Task: estimate the r2SCAN+rVV10 result for Li3AgB4 (P-6m2).
Answer: formation energy -0.09 eV/atom

Q: What does r2SCAN give for CuBe2BS4 (Pc)?
A: The formation energy is -0.81 eV/atom.

Q: What does r2SCAN give for GaPtNi4P (P4/mmm, No. 123)?
A: The formation energy is -0.50 eV/atom.

Q: What does r2SCAN give for WScC2 (R-3m, No. 166)?
A: The formation energy is -0.48 eV/atom.

Q: What does r2SCAN give for Al4Si2C5 (R-3m, No. 166)?
A: The formation energy is -0.18 eV/atom.

Task: estimate the r2SCAN result for WNbRbO6 (P41, No. 76).
Answer: formation energy -2.62 eV/atom

Task: estimate the PBEsol result for La6LiSb (Fm-3m, No. 225).
Answer: formation energy -0.26 eV/atom

Q: What does PBE give for In6Te5Se4 (P31m)?
A: The formation energy is -0.39 eV/atom.

Task: estimate the r2SCAN+rVV10 result for YLaO2I2 (P4mm, No. 99).
Answer: formation energy -3.05 eV/atom

Task: estimate the r2SCAN result for V2CuSi2 (Immm).
Answer: formation energy -0.34 eV/atom

Q: What does r2SCAN give for BeB2S4 (Pc, No. 7)?
A: The formation energy is -0.66 eV/atom.

Task: estimate the r2SCAN result for half-Heusler ScPdSb (F-43m).
Answer: formation energy -1.14 eV/atom

Q: What does PBE0 give for AlLiNa2F6 (P21/c, No. 14)?
A: The formation energy is -3.31 eV/atom.

Task: estimate the r2SCAN result for Rh2LiSb (Fm-3m, No. 225).
Answer: formation energy -0.61 eV/atom

Q: What does r2SCAN give for OsSc2B2 (Immm, No. 71)?
A: The formation energy is -0.63 eV/atom.

Q: What does r2SCAN+rVV10 give for cadmium selenite (R-3, No. 148)?
A: The formation energy is -1.09 eV/atom.
Measurements on CdSeO3 (phase not stated) find a formation enthalpy of -576 kJ/mol (298.15 K, crystalline, solution calorimetry).

Q: What does r2SCAN+rVV10 give for Cs3SbO4 (Pnma, No. 62)?
A: The formation energy is -1.77 eV/atom.

Task: estimate the r2SCAN+rVV10 result for CdBi2Se (P63/mmc).
Answer: formation energy -0.22 eV/atom

Q: What does HSE06 give for α-MgH2 (P42/mnm)?
A: The formation energy is -0.22 eV/atom.
As measured, it has a formation enthalpy of -75.3 kJ/mol (298.15 K).

Task: estimate the r2SCAN+rVV10 result for HfBO (P-3m1, No. 164).
Answer: formation energy -2.09 eV/atom

Task: estimate the r2SCAN result for TaMg2CuO5 (P1, No. 1).
Answer: formation energy -2.62 eV/atom

Task: estimate the r2SCAN+rVV10 result for MgAgKTe2 (I-4m2, No. 119).
Answer: formation energy -0.88 eV/atom

Q: What does r2SCAN give for IrNiLuB2 (I-4m2, No. 119)?
A: The formation energy is -0.68 eV/atom.

Q: What does r2SCANh give for ordered LiHg0.5Cd0.5Sb (P-4m2, No. 115)?
A: The formation energy is -0.43 eV/atom.